DFT results

## TaN (P-6m2), dissolved Ru, rich limits set by the pure elements or spontaneous vacancies, ignoring other compounds
optB86b-vdW on r²SCAN geometries results
remark: the same calculation in r2SCAN missed its lab check
equilibrium activation energy for diffusion by the Ta vacancy mechanism, relative to its most stable site (Ta-rich limit): 6.17 eV
Q (V_Ta mechanism, equilibrium, N-rich, from the most stable site): 3.50 eV

## Ta4N3 (#139), solute Al atoms, ordered alloy, rich limits from the elemental phases or the onset of spontaneous vacancy formation, competing phases neglected
RPBE on r²SCAN geometries results
remark: the same calculation in r2SCAN missed its lab check
equilibrium activation energy for diffusion by the Ta vacancy mechanism, relative to its most stable site (Ta-rich limit): 3.71 eV
Q (V_Ta mechanism, equilibrium, N-rich, from the most stable site): 3.62 eV

## TaC (Fm-3m), dissolved Li, rich limits set by the pure elements or spontaneous vacancies, ignoring other compounds
DFT (r2SCAN) results
remark: this method missed its lab check; may not be converged with the cell's size; this route is in doubt
equilibrium activation energy for diffusion by the Ta vacancy mechanism, relative to its most stable site (Ta-rich limit): 7.51 eV
Q (V_Ta mechanism, equilibrium, C-rich, from the most stable site): 6.88 eV

## TaSi2 (P6222), dissolved Pt, rich limits set by the pure elements or spontaneous vacancies, ignoring other compounds
RPBE on r²SCAN geometries results
remark: the same calculation in r2SCAN missed its lab check; this route is in doubt
equilibrium activation energy for diffusion by the Ta vacancy mechanism, relative to its most stable site (Ta-rich limit): 10.20 eV
Q (V_Ta mechanism, equilibrium, Si-rich, from the most stable site): 6.86 eV

## tantalum heminitride (Ta2N) (#162), solute Co atoms, rich conditions defined by equilibrium with the elemental solids or by vacancy formation energies falling to zero, other intermetallic or compound phases disregarded
optB86b-vdW on r²SCAN geometries results
remark: the same calculation in r2SCAN missed its lab check; this route is in doubt
equilibrium activation energy for diffusion by the Ta vacancy mechanism, relative to its most stable site (Ta-rich limit): 5.29 eV
Q (V_Ta mechanism, equilibrium, N-rich, from the most stable site): 3.74 eV